crystal & system & functional & remark & average S nearest-neighbor distance [Å] & S off-center displacement [Å] & average bond length of the replaced host atom before doping [Å] \\
\hline
S-substituted 2H-WSe₂ (P63/mmc, 6.25% of the Se sublattice, 2.0×10²¹ dopants/cm³) & bulk layered crystal, periodic array of neutral dopants, at the undoped r2SCAN+rVV10 lattice, site symmetry 3m & r2SCAN+rVV10 & not checked against measurements & 2.415 & 0.15 & 2.533 \\